| Compound | Space group | System | Functional | Double refraction for 1064 nm light | Shortest phase-matched second-harmonic wavelength [nm] |
|---|---|---|---|---|---|
| gallium antimonate (GaSbO<sub>4</sub>) | #113 | wavelength: 1064 | crystal optics for second-harmonic generation (r2SCAN's bands, shifted to HSE06's gap) | 0.076 | 425 |